DFT (LDA) predicts that the (001) surface plane of rocksalt stannous telluride (12.6 Å thin film) (remark: doubtful: it includes the strain energy of another functional's geometry) has a surface energy of 0.29 J/m2. PW91 gives I substituting for Se in MgZn2S2Se (P3m1) (under +1.5% of biaxial strain in the (0001) plane (on the ordered crystal's own axes), 1 in 4) (remark: doubtful: it includes the strain energy of another functional's geometry) a substitution energy of 1.80 eV. DFT-PBEsol gives Sn9Pb3O16 (C222) (remark: doubtful: the gap is so narrow that the bands may be inverted) a mean electron effective mass of 0.25 m_e. DFT-PBE gives F substituting for O (site 5 of 5) in W3MoO12 (Pmm2) (1 in 24) (remark: doubtful) a mean distance from the doped site to its nearest neighbour of 2.006 Å. PBEsol+D3 predicts that cubic zinc monoxide (F-43m) has a longitudinal speed of sound in a polycrystal of 5.189 km/s, a transverse speed of sound in a polycrystal of 1.770 km/s and an elastic Debye temperature of 264.1 K. Measurements on ZnO (P63mc) find a longitudinal speed of sound of 6340 m/s. Measurements on ZnO (wurtzite, P63mc) find a transverse speed of sound of 2.833 km/s (single crystal, 293 K, Hill average from single-crystal constants, ultrasonic pulse) and a Debye temperature of 416 K (calorimetric, low-temperature limit). WC predicts that a film, in (11-20) orientation, of TaVC2 (approximately 9 Å thick, {110} in cubic notation) has a work function of 3.94 eV. DFT-PBE gives luzonite Ga3AlAs4 (P-43m) a density of 4.659 g/cm³, a mean distance to the nearest neighbour of 2.488 Å, a lattice constant a of 5.759 Å, a mean distance from Ga to its 4 nearest neighbours of 2.497 Å and a mean distance from Al to its 4 nearest neighbours of 2.483 Å. DFT-PBE predicts that the (11-20) surface plane of trigonal NbVCN (P3m1) (8.7 Å thin film) has a work function of 3.91 eV.